{"compound": "NiO6Sr2Ti", "space_group": "No. 225", "method": "r2SCAN+rVV10", "net magnetic moment μ [Bohr magnetons per atom]": 0.00}